According to WC, Au$_{2}$ZnCd [#10] (remark: doubtful: it includes the strain energy of another functional's geometry) has a mixing enthalpy with respect to R$\bar{3}$m AuCd and R$\bar{3}$m AuZn of 26.93 meV per atom.